RuPt4Ni3 in I4/mmm / MACE-MPA-0 (machine-learned potential) / shear modulus (Hill average) 96.58 GPa / Young's modulus (Hill average) 255.6 GPa / elastic constant C11 338.6 GPa / elastic constant C12 200.4 GPa / elastic constant C13 195.1 GPa / elastic constant C33 315.1 GPa
CrPd2 in P21/m / PET-OMat-S (machine-learned potential) / shear modulus (Hill average) 58.26 GPa / Young's modulus (Hill average) 151.4 GPa / Poisson's ratio (Hill average) 0.299 / longitudinal speed of sound in a polycrystal 4.557 km/s / transverse speed of sound in a polycrystal 2.439 km/s / elastic Debye temperature 329.1 K
orthorhombic Ti5Co6Cu in #71 / EAM (force field) (remark: doubtful: it relaxed to a cell whose proportions differ from the given one's by over 8%) / shear modulus (Hill average) 41.62 GPa / Young's modulus (Hill average) 113.7 GPa / Poisson's ratio (Hill average) 0.366 / longitudinal speed of sound in a polycrystal 5.454 km/s / transverse speed of sound in a polycrystal 2.510 km/s / elastic Debye temperature 351.4 K
tetragonal Ba4SnF10 in #87 / PET-MAD-S 1.6 (machine-learned potential) / shear modulus (Hill average) 25.87 GPa / Young's modulus (Hill average) 68.46 GPa / elastic constant C11 98.51 GPa / elastic constant C12 46.71 GPa / elastic constant C13 48.10 GPa / elastic constant C33 98.26 GPa
tetragonal MnPtGa2 in #123 / MACE-MPA-0 (machine-learned potential) (remark: not the ground state) / shear modulus (Hill average) 46.83 GPa / Young's modulus (Hill average) 127.1 GPa / elastic constant C11 247.9 GPa / elastic constant C12 69.91 GPa / elastic constant C13 124.8 GPa / elastic constant C33 196.3 GPa
Ga2Al2NSb3 in C2 / DFT (r2SCAN) / shear modulus (Hill average) 41.35 GPa / Young's modulus (Hill average) 104.3 GPa / Poisson's ratio (Hill average) 0.261 / longitudinal speed of sound in a polycrystal 4.983 km/s / transverse speed of sound in a polycrystal 2.835 km/s
hexagonal Mg3PN3 in #194, cell parameters taken from Mg3BN3 / DFT (r2SCAN) / shear modulus (Hill average) 48.96 GPa / Young's modulus (Hill average) 130.2 GPa / elastic constant C11 154.1 GPa / elastic constant C12 109.2 GPa / elastic constant C13 99.79 GPa / elastic constant C33 243.2 GPa
tetragonal BaAlTe2F in #123 / PET-MAD-S 1.6 (machine-learned potential) / shear modulus (Hill average) 35.01 GPa / Young's modulus (Hill average) 85.89 GPa / elastic constant C11 98.70 GPa / elastic constant C12 32.99 GPa / elastic constant C13 27.90 GPa / elastic constant C33 96.43 GPa